Crystal  Case  Method  Remark  ¹⁷O QCC (C_Q) [MHz]
amorphous InGaZnO4  O atom (bonded to 1 Ga and 3 Zn at 1.84 to 2.22 Å), quenched structure 5, no defects  LAK on r2SCAN geometries  such values missed their lab check; a learned potential made the glass  -2.21